Relaxed structures from a DFT study of Zn on Al's site near the interface of amorphous Al2O3 on amorphous InGaZn4O7

They can include metastable forms and reference structures, such as a clean host or a free molecule. Learned potentials proposed many of the starting structures, and made any amorphous part.

A periodic cell (Al51Ga11In11O155Zn45, charge +1), relaxed in HSE06:
273
Lattice="11 0 0 0 11 0 0 0 25.5228" pbc="T T T"
Zn 2.523 6.776 0.126
O 5.515 3.709 0.22
O 8.645 7.777 0.202
Zn 0.434 1.091 0.287
Al 10.674 4.525 0.343
Zn 5.127 8.627 0.445
Ga 6.649 0.486 0.467
Zn 10.623 7.834 0.504
O 7.036 9.719 0.565
Zn 3.623 3.96 0.736
In 7.646 5.894 0.662
O 3.218 8.82 0.695
O 3.463 1.991 1.106
Zn 8.755 2.274 1.264
O 3.039 5.631 1.518
O 6.045 7.207 1.468
O 6.842 1.376 2.033
O 10.413 1.469 1.954
O 7.977 3.984 1.994
O 10.885 4.516 2.132
O 0.814 7.642 2.15
In 7.788 8.488 2.132
In 6.041 3.307 2.363
Zn 4.494 6.558 2.447
Zn 1.349 5.784 2.545
Zn 2.36 8.922 2.52
O 8.622 6.6 2.577
O 1.709 10.761 2.587
Ga 2.989 1.088 2.724
Zn 10.8 10.849 2.939
O 9.525 9.378 3.023
Zn 0.318 2.81 3.135
O 4.904 4.854 3.309
O 4.367 0.318 3.619
O 2.239 2.568 3.606
In 9.019 4.855 3.647
Zn 10.51 7.746 3.627
O 3.783 7.982 3.604
O 6.929 9.62 3.631
Zn 6.359 0.656 3.815
O 5.889 2.576 4.321
O 1.951 5.538 4.453
Zn 5.339 8.867 4.455
Ga 8.63 10.013 4.635
O 10.25 3.412 4.71
In 3.362 3.941 4.656
O 10.288 0.153 4.864
Zn 5.783 5.69 4.867
O 0.906 8.425 4.937
O 9.993 6.321 5.043
Zn 2.596 7.398 5.081
O 7.622 5.057 5.28
O 7.682 0.417 5.388
Zn 4.2 0.522 5.535
O 6.33 7.376 5.572
Zn 0.863 10.292 5.565
In 0.403 4.852 5.757
O 8.918 8.615 5.787
Ga 8.12 6.865 5.917
Zn 9.422 1.546 5.979
O 4.655 4.603 6.068
O 4.997 9.791 6.113
O 2.414 0.248 6.21
In 6.499 3.205 6.207
O 1.853 3.603 6.651
In 10.707 7.896 6.675
O 5.297 1.476 6.915
O 3.273 7.75 6.855
Zn 6.542 10.845 6.881
Zn 1.559 1.684 7.082
O 8.212 2.448 7.196
Zn 5.357 8.192 7.252
Zn 2.877 9.625 7.415
O 0.583 6.144 7.457
O 0.732 9.487 7.488
O 10.734 1.476 7.616
O 8.762 6.935 7.735
Zn 4.7 5.129 7.957
O 6.269 4.056 8.18
Zn 2.357 6.811 8.244
O 6.689 9.607 8.376
Zn 4.26 1.218 8.534
Ga 1.99 3.86 8.528
O 5.613 6.763 8.531
Zn 9.745 2.86 8.591
Zn 0.043 10.843 8.684
O 2.574 2.142 8.895
Zn 7.04 2.424 8.858
Zn 7.316 5.639 8.865
O 3.853 10.337 8.937
Zn 10.255 5.713 9
O 3.138 5.139 9.109
In 8.281 8.546 9.142
O 0.413 4.005 9.427
O 8.789 4.469 9.363
O 9.49 10.134 9.686
O 5.701 1.424 9.908
O 2.36 7.753 9.863
O 8.592 2.05 10.112
Zn 5.673 10.252 10.081
O 10.468 7.125 10.288
O 1.17 10.971 10.278
O 7.539 7.101 10.411
Zn 5.521 7.274 10.4
In 2.845 9.619 10.697
Ga 8.565 0.371 10.834
In 2.155 1.697 10.982
Ga 8.432 3.681 11.145
Ga 1.105 7.263 11.079
Zn 3.48 5.102 11.242
O 4.756 8.841 11.24
O 7.181 10.346 11.325
Ga 5.404 2.464 11.393
O 6.608 3.887 11.356
Zn 0.419 4.396 11.408
Zn 10.778 9.967 11.426
O 3.707 3.18 11.489
Zn 8.988 6.956 11.728
O 3.5 0.321 11.807
O 9.612 4.936 11.856
O 4.951 6.141 11.947
O 1.72 5.766 12.057
O 1.201 8.814 12.054
O 9.774 0.415 12.194
O 0.725 2.644 12.156
O 9.4 8.651 12.651
Zn 6.463 5.288 12.791
O 8.455 2.635 12.911
Zn 4.724 7.848 12.982
Zn 7.73 9.575 13.021
O 5.635 1.619 13.125
Ga 10.184 1.972 13.133
Al 4.12 0.532 13.415
O 7.996 6.228 13.613
Zn 0.011 8.562 13.7
Zn 9.67 5.288 13.811
O 3.008 7.535 13.894
Al 2.013 6.071 14.044
Ga 7.105 2.409 14.131
Zn 4.305 3.245 14.095
O 6.333 8.312 14.111
Zn 1.559 2.686 14.155
O 2.724 4.426 14.242
O 0.229 6.66 14.248
O 3.183 1.662 14.272
O 6.169 4.053 14.347
O 4.221 9.987 14.336
O 0.184 1.248 14.435
O 10.54 3.73 14.391
O 7.201 10.624 14.613
O 1.223 9.622 14.831
Al 2.844 8.93 14.947
Al 7.565 7.304 14.972
Al 5.776 9.75 15.257
Al 0.358 10.99 15.557
O 7.754 1.871 15.794
O 9.031 7.828 15.838
Al 8.107 0.17 15.988
O 4.349 5.683 16.003
O 1.833 6.013 16.002
O 9.703 10.428 15.978
Al 10.743 3.76 16.11
Al 2.956 4.425 16.145
Al 5.879 4.747 16.07
Al 0.191 6.697 16.074
O 4.584 3.223 16.188
O 6.864 6.333 16.25
O 1.483 3.243 16.266
O 5.315 0.152 16.574
O 10.078 5.411 16.579
O 3.168 8.445 16.597
O 6.332 8.873 16.699
O 7.346 4.114 16.997
Al 9.727 8.955 16.96
O 0.943 0.495 17.052
O 0.326 8.189 17.074
Al 4.836 1.768 17.156
O 9.823 2.849 17.23
Al 3.484 6.493 17.382
Al 1.62 1.969 17.523
Al 8.478 5.371 17.497
Al 7.928 2.516 17.564
O 7.707 10.985 17.731
Al 6.404 7.441 17.798
Al 1.914 8.681 17.846
O 3.052 4.728 17.916
O 3.279 1.518 17.987
Al 6.051 10.215 17.978
O 6.141 2.299 18.302
O 5.006 6.538 18.418
O 7.731 6.562 18.594
O 2.407 7.201 18.604
O 9.447 9.388 18.661
O 1.071 2.92 18.907
O 2.204 10.048 18.905
O 9.125 4.55 19.048
O 8.814 1.85 19.101
Al 10.181 3.084 19.057
O 5.981 8.789 19.078
Al 8.89 0.081 19.21
O 5.067 0.073 19.342
Al 3.321 0.344 19.319
Al 2.47 4.166 19.439
Al 5.647 3.025 19.83
O 1.13 5.284 20.04
Al 5.208 5.89 20.044
Al 10.01 8.474 20.045
O 3.85 3.102 20.106
O 6.42 4.61 20.094
Al 8.171 5.584 20.134
O 0.731 8.371 20.148
O 10.685 0.162 20.258
Al 2.028 6.93 20.304
O 9.341 6.957 20.444
Al 1.23 10.085 20.494
O 7.703 10.778 20.544
O 3.581 5.594 20.61
Al 5.037 8.58 20.552
Al 6.045 0.293 20.874
O 2.563 0.363 20.938
O 10.499 3.074 20.901
O 3.297 8.308 20.929
O 5.881 7.106 21.174
O 5.634 1.957 21.274
Al 0.607 4.353 21.406
Al 10.574 1.426 21.511
O 9.508 9.149 21.628
O 5.294 9.907 21.681
Al 3.92 2.736 21.913
O 2.233 3.776 22.011
O 8.381 5.509 22.009
O 1.829 6.577 22.136
Al 9.022 7.263 22.154
Al 8.39 10.447 22.199
O 9.093 1.138 22.403
Al 3.338 5.357 22.446
O 1.05 9.848 22.407
Al 2.218 0.28 22.726
O 0.81 1.403 22.746
Al 2.948 8.09 22.682
O 4.68 4.098 22.845
O 6.814 0.218 23.017
O 10.82 4.761 22.982
O 7.655 7.873 23.027
O 4.214 6.875 23.103
Al 5.997 7.141 23.08
O 3.522 1.545 23.241
Al 8.918 4.56 23.347
O 10.405 7.451 23.265
O 7.506 3.366 23.428
Al 10.615 9.252 23.382
Al 5.217 10.256 23.443
Al 7.83 1.635 23.504
O 3.37 9.81 23.452
Al 0.767 6.362 23.629
Zn 1.077 3.032 23.677
O 8.987 9.934 23.865
Al 5.977 4.183 24.061
O 2.507 5.285 24.148
O 1.926 7.847 24.169
O 5.826 8.723 24.157
O 6.49 5.837 24.274
Al 7.771 8.845 24.566
O 2.344 4.021 24.79
Al 2.107 9.496 24.939
O 2.051 0.331 24.999
O 5.064 0.274 25.021
Al 3.588 1.223 25.032
O 9.087 4.846 25.084
O 0.291 9.486 25.107
O 8.018 1.421 25.213
O 10.918 2.885 25.265
O 0.434 6.062 25.405

A periodic cell (Al51Ga11In11O155Zn45, charge -1), relaxed in HSE06:
273
Lattice="11 0 0 0 11 0 0 0 25.5228" pbc="T T T"
Zn 0.594 1.295 0.186
Zn 2.676 4.153 0.183
Al 10.578 4.626 0.301
O 8.641 7.696 0.266
Zn 10.648 7.926 0.407
Zn 5.177 8.809 0.382
Ga 6.741 0.444 0.493
O 5.882 4.252 0.555
O 7.076 9.681 0.572
O 3.288 8.966 0.701
In 7.419 5.655 0.888
O 2.965 5.735 1.268
O 5.928 7.262 1.344
Zn 8.643 2.22 1.473
O 3.932 1.833 1.655
O 10.493 1.537 1.809
O 6.843 1.292 2.096
O 10.784 4.569 2.122
O 0.753 7.755 2.147
In 7.749 8.395 2.129
In 5.74 3.177 2.339
O 7.891 3.764 2.31
Zn 1.298 5.895 2.305
Zn 4.443 6.498 2.326
Zn 2.395 8.87 2.461
O 8.261 6.456 2.68
Zn 10.696 10.878 2.774
Ga 3.055 0.97 3.014
O 9.509 9.348 2.999
O 1.685 10.675 2.994
Zn 0.345 2.881 3.109
O 4.85 4.909 3.347
O 3.78 7.928 3.578
O 6.945 9.57 3.639
In 8.961 4.8 3.73
Zn 10.57 7.801 3.678
O 2.184 2.474 3.762
O 4.378 0.026 3.854
Zn 6.302 0.616 3.853
O 1.927 5.529 4.342
O 5.551 2.524 4.383
Zn 5.255 8.958 4.416
In 3.392 3.935 4.62
Ga 8.625 10.014 4.606
O 10.281 3.406 4.74
O 10.284 0.176 4.772
Zn 5.786 5.733 4.837
O 9.949 6.362 5
Zn 2.616 7.338 5.044
O 0.947 8.448 4.986
Zn 1.089 10.401 5.046
O 7.672 0.43 5.361
O 7.594 5.024 5.386
O 6.36 7.387 5.576
Zn 4.25 0.502 5.729
In 0.427 4.909 5.703
O 8.933 8.667 5.831
Zn 9.434 1.566 5.924
Ga 8.136 6.886 5.923
O 4.633 4.65 6.085
O 2.386 0.234 6.212
In 6.437 3.238 6.193
O 5.072 9.756 6.191
O 1.82 3.624 6.658
In 10.747 8.019 6.685
O 3.254 7.73 6.837
Zn 6.62 10.815 6.908
O 5.366 1.469 7.035
Zn 1.507 1.7 7.007
O 8.184 2.454 7.151
Zn 5.312 8.131 7.207
O 0.564 6.192 7.414
Zn 2.767 9.598 7.443
O 10.704 1.486 7.606
O 0.789 9.4 7.721
O 8.753 6.939 7.752
Zn 4.68 5.139 7.963
O 6.243 4.053 8.211
Zn 2.322 6.833 8.248
Zn 9.689 2.881 8.539
Ga 1.97 3.863 8.516
O 5.606 6.776 8.54
O 6.762 9.687 8.464
Zn 4.226 1.205 8.586
Zn 0.051 10.876 8.68
Zn 6.988 2.372 8.8
Zn 7.303 5.646 8.835
O 2.55 2.147 8.891
Zn 10.248 5.746 8.948
O 3.832 10.322 8.927
O 3.114 5.144 9.113
In 8.319 8.548 9.141
O 8.786 4.493 9.346
O 0.395 4.036 9.414
O 9.498 10.156 9.717
O 5.679 1.428 9.943
O 2.423 7.718 9.908
O 8.556 2.067 10.088
Zn 5.698 10.273 10.101
O 1.176 0.008 10.294
O 10.476 7.13 10.283
O 7.54 7.124 10.421
Zn 5.524 7.307 10.398
In 2.846 9.637 10.689
Ga 8.558 0.399 10.84
In 2.158 1.727 10.986
Ga 8.42 3.704 11.108
Ga 1.109 7.279 11.078
Zn 3.472 5.136 11.221
O 4.767 8.873 11.249
Ga 5.405 2.498 11.402
O 6.607 3.917 11.374
Zn 0.4 4.425 11.378
Zn 10.781 10 11.405
O 7.165 10.424 11.394
O 3.706 3.21 11.489
Zn 8.994 6.98 11.724
O 3.497 0.343 11.816
O 9.593 4.955 11.848
O 4.949 6.166 11.946
O 1.196 8.839 12.04
O 1.707 5.78 12.064
O 9.788 0.453 12.185
O 0.731 2.686 12.157
O 9.401 8.676 12.651
Zn 6.469 5.325 12.791
O 8.466 2.666 12.904
Zn 4.73 7.872 12.98
Zn 7.739 9.596 13.036
O 5.637 1.66 13.142
Ga 10.194 2.005 13.126
Al 4.126 0.562 13.417
O 7.996 6.262 13.629
Zn 0.018 8.617 13.692
Zn 9.665 5.314 13.799
O 2.999 7.564 13.871
Al 2.002 6.095 14.026
Ga 7.122 2.446 14.127
Zn 4.319 3.275 14.114
O 6.329 8.334 14.122
Zn 1.572 2.724 14.152
O 2.75 4.463 14.234
O 0.212 6.709 14.219
O 3.191 1.689 14.282
O 4.232 10.015 14.33
O 0.191 1.28 14.429
O 10.559 3.775 14.389
O 6.191 4.091 14.354
O 7.218 10.632 14.63
O 1.237 9.671 14.828
Al 2.852 8.957 14.927
Al 7.564 7.336 14.991
Al 5.781 9.775 15.269
Al 0.365 0.034 15.567
O 7.794 1.891 15.777
O 9.025 7.866 15.861
Al 8.125 0.184 15.999
O 4.357 5.724 16.023
O 1.804 6.026 15.956
Al 0.182 6.742 16.043
O 9.722 10.445 15.993
Al 10.774 3.816 16.107
Al 5.897 4.787 16.077
O 1.506 3.289 16.249
O 4.606 3.269 16.187
Al 2.951 4.487 16.151
O 6.853 6.377 16.265
O 5.344 0.178 16.558
O 10.092 5.455 16.573
O 3.187 8.469 16.566
O 6.327 8.893 16.713
O 7.392 4.166 16.984
O 0.332 8.219 17.047
Al 9.726 8.982 17.003
O 0.916 0.585 17.056
Al 4.858 1.796 17.133
O 9.852 2.903 17.218
Al 3.547 6.508 17.439
Al 1.638 2.038 17.527
Al 7.976 2.557 17.525
Al 8.531 5.4 17.526
O 7.74 10.977 17.734
Al 6.451 7.471 17.826
Al 1.923 8.687 17.797
O 3.293 1.536 17.931
O 3.043 4.779 17.927
Al 6.078 10.241 17.984
O 6.196 2.334 18.221
O 5.061 6.56 18.451
O 7.817 6.622 18.602
O 2.449 7.256 18.599
O 9.461 9.391 18.714
O 2.179 10.06 18.823
O 1.094 2.987 18.899
O 8.818 1.886 19.055
Al 10.211 3.088 19.064
O 9.166 4.578 19.062
O 6.022 8.819 19.101
Al 8.935 0.122 19.248
Al 3.313 0.339 19.238
O 5.072 0.113 19.302
Al 2.506 4.241 19.512
Al 5.744 3.103 19.731
O 3.968 3.179 20.007
O 1.109 5.394 19.996
O 6.474 4.699 20.055
Al 5.209 5.933 20.097
O 0.698 8.411 20.116
Al 9.962 8.475 20.144
Al 8.19 5.567 20.17
O 10.661 0.277 20.264
Al 2.021 7.012 20.297
Al 1.17 10.148 20.42
O 3.558 5.673 20.58
O 9.311 6.948 20.593
Al 5.053 8.654 20.571
O 7.735 10.835 20.557
O 2.454 0.431 20.775
Al 6.079 0.369 20.845
O 10.518 3.089 20.886
O 3.324 8.389 20.924
O 5.818 2.065 21.142
O 5.837 7.162 21.236
Al 0.546 4.447 21.336
Al 10.624 1.494 21.609
O 5.293 10.007 21.645
O 9.56 9.291 21.655
Al 4.098 2.738 21.797
O 2.238 3.795 21.782
O 8.401 5.312 22.055
O 1.873 6.726 22.109
Al 8.402 10.528 22.234
Al 9.115 6.992 22.335
O 1.087 9.928 22.33
Al 3.25 5.38 22.423
O 9.127 1.218 22.508
Al 2.334 0.353 22.574
O 4.63 4.212 22.674
Al 2.885 8.2 22.673
O 3.834 1.298 22.826
O 0.91 1.493 22.856
O 0.033 4.897 22.932
O 6.824 0.284 22.997
Al 5.979 7.172 23.098
O 7.737 7.651 23.152
O 4.175 6.96 23.264
O 10.495 7.518 23.284
Al 10.63 9.321 23.317
Al 5.146 10.481 23.39
Zn 1.254 3.33 23.51
O 3.338 9.877 23.46
Al 7.79 1.657 23.587
O 7 3.204 23.618
Al 7.912 4.713 23.608
Al 0.862 6.364 23.679
O 8.951 9.908 23.878
O 5.88 8.834 24.049
O 2.396 5.231 24.053
O 6.429 5.649 24.055
O 1.936 7.939 24.22
Al 5.444 4.013 24.302
Al 7.8 8.77 24.589
O 3.989 3.037 24.875
Al 2.165 9.63 24.962
O 0.34 9.671 25.042
O 5.14 0.328 25.072
O 8.921 4.66 25.112
Zn 3.171 6.803 25.169
O 2.276 0.492 25.271
O 8.128 1.406 25.285
Al 3.795 1.411 25.447
O 0.755 3.284 25.424
O 0.315 6.132 25.419

A periodic cell (Al51Ga11In11O155Zn45, charge -1), relaxed in HSE06:
273
Lattice="11 0 0 0 11 0 0 0 25.5228" pbc="T T T"
O 2.198 0.285 0.124
Al 3.633 1.323 0.124
Zn 3.613 4.374 0.055
Zn 2.489 6.817 0.062
Zn 0.576 1.319 0.222
O 5.6 3.962 0.184
O 8.591 7.79 0.175
Al 10.649 4.596 0.343
Zn 10.58 7.901 0.423
Zn 5.114 8.67 0.355
Ga 6.663 0.517 0.497
O 7.035 9.752 0.574
In 7.542 5.855 0.652
O 3.22 8.781 0.741
Zn 8.68 2.279 1.389
O 3.027 5.64 1.433
O 6.01 7.24 1.413
O 4.062 1.808 1.771
O 10.453 1.533 1.901
O 6.923 1.349 2.111
O 7.827 3.953 2.054
O 10.855 4.522 2.141
O 0.796 7.651 2.13
In 7.764 8.471 2.108
In 5.788 3.196 2.263
Zn 4.478 6.548 2.381
Zn 1.361 5.781 2.484
Zn 2.359 8.857 2.545
O 8.582 6.58 2.56
Zn 10.729 10.885 2.833
O 9.533 9.365 2.995
Ga 3.086 0.943 3.086
O 1.712 10.653 3.09
Zn 0.351 2.822 3.15
O 4.913 4.884 3.291
In 8.959 4.825 3.62
Zn 10.493 7.712 3.585
O 3.795 7.927 3.625
O 6.963 9.582 3.652
O 2.199 2.443 3.802
O 4.426 0.005 3.903
Zn 6.331 0.648 3.856
O 5.594 2.548 4.361
O 1.962 5.476 4.408
Zn 5.279 8.967 4.438
In 3.457 3.889 4.581
Ga 8.646 10.003 4.622
O 10.231 3.407 4.702
O 10.298 0.143 4.831
Zn 5.789 5.714 4.823
O 0.933 8.385 4.921
O 9.955 6.325 5.025
Zn 2.615 7.312 5.075
Zn 1.081 10.332 5.13
O 7.603 5.005 5.286
O 7.684 0.422 5.377
O 6.366 7.358 5.569
In 0.406 4.852 5.719
Zn 4.269 0.46 5.777
O 8.925 8.637 5.83
Zn 9.435 1.542 5.946
Ga 8.143 6.852 5.91
O 4.64 4.644 6.065
O 2.407 0.207 6.242
In 6.465 3.224 6.176
O 5.103 9.727 6.226
In 10.752 7.963 6.629
O 1.792 3.588 6.685
O 3.251 7.714 6.857
Zn 6.646 10.795 6.926
O 5.387 1.458 7.046
Zn 1.51 1.666 7.028
O 8.199 2.46 7.154
Zn 5.317 8.097 7.215
O 0.559 6.162 7.422
Zn 2.765 9.571 7.48
O 10.705 1.464 7.625
O 0.767 9.401 7.631
O 8.731 6.892 7.745
Zn 4.676 5.115 7.954
O 6.251 4.045 8.182
Zn 2.315 6.795 8.252
Ga 1.962 3.836 8.532
O 5.597 6.751 8.546
O 6.787 9.674 8.483
Zn 4.232 1.188 8.593
Zn 9.698 2.862 8.557
Zn 0.046 10.835 8.673
Zn 6.985 2.365 8.797
Zn 7.304 5.63 8.833
O 2.555 2.125 8.91
O 3.839 10.305 8.944
Zn 10.243 5.724 8.955
O 3.116 5.118 9.114
In 8.338 8.513 9.135
O 0.392 4.016 9.433
O 8.782 4.473 9.355
O 9.503 10.127 9.722
O 5.68 1.415 9.945
O 2.394 7.716 9.893
O 8.552 2.046 10.084
Zn 5.705 10.249 10.105
O 10.46 7.118 10.283
O 1.177 10.975 10.286
O 7.538 7.105 10.421
Zn 5.528 7.286 10.403
In 2.849 9.614 10.705
Ga 8.559 0.378 10.833
In 2.149 1.698 10.994
Ga 8.416 3.682 11.112
Ga 1.097 7.262 11.076
Zn 3.471 5.111 11.225
O 4.766 8.85 11.255
Ga 5.401 2.475 11.407
O 6.6 3.897 11.366
Zn 0.399 4.404 11.393
Zn 10.781 9.978 11.412
O 7.161 10.42 11.401
O 3.701 3.187 11.504
Zn 8.983 6.963 11.735
O 3.483 0.317 11.836
O 9.592 4.932 11.853
O 4.942 6.148 11.949
O 1.195 8.815 12.049
O 1.707 5.765 12.059
O 9.789 0.437 12.179
O 0.727 2.662 12.167
O 9.403 8.662 12.657
Zn 6.462 5.301 12.785
O 8.454 2.64 12.897
Zn 4.732 7.855 12.988
Zn 7.747 9.598 13.038
O 5.621 1.643 13.149
Ga 10.184 1.983 13.133
Al 4.114 0.537 13.435
O 7.991 6.245 13.611
Zn 0.02 8.589 13.698
Zn 9.654 5.284 13.802
O 3.002 7.538 13.882
Al 2.001 6.07 14.029
Ga 7.113 2.427 14.127
Zn 4.31 3.252 14.1
O 6.342 8.345 14.109
Zn 1.563 2.692 14.156
O 2.727 4.428 14.227
O 0.211 6.676 14.215
O 3.181 1.662 14.301
O 6.186 4.074 14.346
O 0.188 1.248 14.427
O 10.528 3.738 14.403
O 4.226 9.991 14.359
O 7.21 10.662 14.617
O 1.241 9.637 14.847
Al 7.561 7.321 14.972
Al 2.854 8.918 14.957
Al 5.797 9.778 15.266
Al 0.362 0.005 15.568
O 7.8 1.904 15.778
O 9.044 7.82 15.829
Al 8.124 0.196 15.993
O 4.33 5.689 15.997
O 1.795 5.996 15.961
Al 0.17 6.715 16.038
O 9.705 10.421 15.959
Al 10.76 3.784 16.119
Al 2.945 4.447 16.141
Al 5.889 4.784 16.064
O 4.601 3.249 16.17
O 6.782 6.392 16.218
O 1.489 3.257 16.256
O 5.337 0.175 16.569
O 10.099 5.426 16.59
O 3.172 8.389 16.593
O 6.401 8.923 16.703
O 7.396 4.172 16.981
Al 9.718 8.959 16.962
O 0.886 0.558 17.067
Al 4.853 1.797 17.134
O 0.319 8.188 17.051
O 9.839 2.901 17.258
Al 3.522 6.49 17.403
Al 1.621 2.005 17.532
Al 7.962 2.547 17.545
Al 8.559 5.361 17.558
O 7.736 0.049 17.735
Al 6.42 7.466 17.787
Al 1.902 8.62 17.84
O 3.287 1.533 17.932
O 3.053 4.734 17.918
Al 6.091 10.262 17.991
O 6.175 2.362 18.229
O 5.033 6.549 18.419
O 7.785 6.608 18.55
O 2.419 7.166 18.61
O 9.447 9.43 18.651
O 2.231 10.027 18.793
O 1.092 2.949 18.914
O 8.809 1.907 19.107
Al 10.209 3.095 19.115
O 9.165 4.587 19.113
O 5.953 8.825 19.061
Al 8.933 0.142 19.244
Al 3.34 0.324 19.223
O 5.099 0.149 19.323
Al 2.505 4.193 19.479
Al 5.732 3.122 19.747
O 0.716 8.389 20.031
Al 9.993 8.523 20.049
O 3.943 3.154 20.07
O 6.454 4.72 20.062
O 1.137 5.279 20.076
Al 5.195 5.962 20.078
O 10.68 0.212 20.249
Al 8.174 5.644 20.16
Al 2.027 6.939 20.316
Al 1.216 10.095 20.392
O 9.3 7.03 20.462
O 7.731 10.805 20.549
O 3.575 5.638 20.636
Al 5.02 8.676 20.563
O 2.463 0.394 20.747
Al 6.09 0.386 20.894
O 10.564 3.035 20.945
O 3.278 8.385 20.921
O 5.858 2.103 21.167
O 5.854 7.199 21.173
Al 0.637 4.337 21.459
Al 10.71 1.411 21.621
O 9.544 9.21 21.636
O 5.266 10.014 21.662
Al 4.128 2.721 21.857
O 2.288 3.77 21.987
O 8.369 5.572 22.026
O 1.806 6.671 22.114
Al 9.016 7.316 22.188
Al 8.398 10.49 22.219
O 1.075 9.857 22.287
Al 2.363 0.279 22.529
O 9.189 1.148 22.463
Al 3.307 5.408 22.525
Al 2.88 8.169 22.687
O 3.915 1.198 22.765
O 4.723 4.141 22.825
O 0.995 1.401 22.851
O 10.796 4.854 22.946
O 6.822 0.351 22.972
O 7.629 7.989 22.985
O 4.183 6.971 23.116
Al 5.954 7.297 23.07
Al 8.98 4.616 23.337
O 10.411 7.495 23.282
Al 10.649 9.3 23.348
O 7.573 3.419 23.397
Al 5.061 10.605 23.393
Al 7.891 1.69 23.522
O 3.268 9.898 23.515
Al 0.803 6.362 23.638
Zn 1.564 3.146 23.789
O 8.986 9.972 23.872
Al 6.061 4.272 23.987
O 2.405 5.273 24.122
O 5.782 8.926 24.089
O 6.494 5.952 24.192
O 1.882 7.937 24.178
Al 7.732 8.915 24.552
O 3.015 2.734 24.957
Al 2.119 9.578 25.026
O 5.06 0.428 25.091
O 9.053 4.847 25.104
O 0.296 9.59 25.064
O 8.014 1.493 25.245
O 0.154 3.079 25.183
O 0.383 6.136 25.424
